Σ5 (210)[001] symmetric tilt CSL boundary in L1₂ Al3Sc with Sc substituted by Cu, solute at the most compressed Sc site of the GB, 1 atom per 1.12 nm² by r2SCAN (remark: not checked against measurements; the solute relaxes over 1 Å off that site) -> E_seg vs. substitutional solute in bulk Al3Sc (E_seg < 0: segregation favored) -1.24 eV